Calculated properties

At the r²SCAN level, interfacial Sn at coincident Mo(110)/3C-SiC(111) (Si-terminated) (one solute atom per 0.84 nm², matched at 6:5 surface cells, rotated by 19.5°, SiC strained by 2.3% and 0.2%) (remark: this method missed its lab check; an idealized interface, with no sites tried inside the SiC; includes a transfer of charge that parted faces wouldn't have) shows a solute-induced change in the work of separation per solute atom in the Rice-Wang model, solute on the SiC side after fracture (negative = embrittling) of -1.86 eV and a change in Griffith work of interfacial separation due to the solute, per unit area, solute on the SiC free surface after cleavage of -0.35 J m⁻².
According to GGA-PBEsol, Cu substituting for Si at the coincidence interface of B20 CoSi(001) with Ti-terminated TiN(111) (one solute atom per 1.15 nm², matched at 6:15 surface cells, rotated by 0°, TiN strained by 1.5% and -2.4%) (remark: the same calculation in r2SCAN missed its lab check; an idealized interface, with no sites tried inside the TiN; the interface was relaxed in a higher electronic state; the conductor would break within itself first) has a solute-induced change in the work of separation per solute atom in the Rice-Wang model, solute on the TiN side after fracture (negative = embrittling) of 1.73 eV.
At the GGA-PBEsol level, Zn at the Σ19 (331)[1-10] symmetric tilt grain boundary in fcc Cu (one solute atom per 1.11 nm²) (remark: only its sign in r2SCAN was checked against measurements) shows a Rice-Wang embrittlement energy per solute atom, signed negative for embrittlers and positive for cohesion enhancers, solute at its lowest-energy site on either fracture surface of -0.24 eV.
At the RPBE level, Mn at the Σ13 (31-40)[0001] symmetric tilt grain boundary in hcp Ru (one solute atom per 0.83 nm²) (remark: only its sign in r2SCAN was checked against measurements; the host has moments that may be an artifact) shows a Δ(2γ_int) per solute atom in the Rice-Wang model, solute in the as-cleaved position (negative = embrittling) of -0.34 eV.
At the GGA-PBEsol level, Ge at the Σ11 symmetric tilt grain boundary of bcc Mo with boundary plane (332) and tilt axis [1-10] (one solute atom per 0.93 nm²) (remark: only its sign in r2SCAN was checked against measurements) shows a Rice-Wang embrittlement energy per solute atom, signed negative for embrittlers and positive for cohesion enhancers, solute at its lowest-energy site on either fracture surface of -1.35 eV.
According to RPBE, O interstitial at the Σ3 (111)[1-10] symmetric tilt grain boundary in CsCl-type NiAl (one solute atom per 0.57 nm²) (remark: not checked against measurements; the fracture surfaces are metastable) has a Δ(2γ_int) per solute atom in the Rice-Wang model, solute in the as-cleaved position (negative = embrittling) of -1.18 eV.